At the r2SCAN+rVV10 level, the neutral F_i defect in ordered Zn0.5Cd0.5Ga0.5Al1.5O4 [R3m] (supercell size: 28 atoms) shows a calculated width of the largest electronic gap close to EF of 1.801 eV and a calculated energy gap between occupied and unoccupied states of 1.455 eV. According to PBE, the (010) surface of W2GeSi3 [Cmmm] (7.9 Å film) (remark: doubtful: it includes the strain energy of another functional's geometry) has a surface energy γ of 2.06 J/m². According to r2SCAN, the (10-10) surface plane of O6 Te1 W1 [R-3] (slab thickness = 4.4 Å) (remark: doubtful: it includes the strain energy of another functional's geometry) has a surface energy γ of 0.75 J/m². At the MACE-MPA-0 (machine-learned potential) level, B1 P1 S4 [I-4] shows a B0 of 35 GPa. According to PBE, N2 Sc1 Y1 [P4/mmm] has a frequency of the lowest Γ-point optical mode (negative values denote imaginary frequencies) of -135.2 1/cm. According to HSE06@PBE, a free-standing 2D crystal of ordered GaTe0.125Se0.375S0.5 (remark: doubtful) has an ionization potential of 6.08 eV. According to LDA, the (110) surface plane of Al2 Ni1 Rh1 [P4/mmm] (slab thickness = 10.4 Å) has a calculated energy band gap of 0.00 eV. At the PBE level, the (110) surface plane of Al2 Co1 Ru1 [Fm-3m] (slab thickness = 8.2 Å) shows an E_vac − EF of 4.75 eV. At the PBE level, the (311) surface plane of bcc V (slab thickness = 4.1 Å) shows an E_vac − EF of 3.76 eV. As measured, V (bcc, Im-3m) has a work function of 4.11 eV (photoelectric). According to r2SCAN, N5 Ti4 Zr4 [P-4m2] has an E_f of -1.51 eV atom⁻¹. According to vdW-DF-C09, the neutral Si_Sn defect (site 2 of 3) in ordered Si0.5Sn0.5 [Imm2] (30-atom supercell, Si-rich conditions) (remark: doubtful: it includes the strain energy of another functional's geometry) has an E_form of 0.16 eV. At the r2SCAN level, the (100) surface plane of As3 B2 Ga1 [Imm2] (slab thickness = 7.2 Å) shows an ionization potential of 5.25 eV. At the r2SCAN level, the Nb_Ti defect in ordered TiSe0.5S0.5 [Imm2] (1 out of 16) (remark: doubtful: the average over energy may be far from the value at the Fermi level itself, and can even change the other way) shows a DOS within ~0.4 eV of EF of 0.310 states/eV per atom. According to AM05, the (110) surface plane of Al1 Ti1 [Pmmm] (slab thickness = 9.5 Å) has an E_vac − EF of 3.91 eV. At the PBE level, Hf5 N6 Zr1 [C2/m] shows a minimum nearest-neighbour distance of 2.240 Å. At the PBEsol level, the (10-10) surface of L11 NiCu [R-3m] (5.7 Å film) shows an avg. NN distance rNN of 2.408 Å, a slab thickness d between the centres of the outermost atoms of 4.787 Å and a minimum nearest-neighbour distance of 2.350 Å.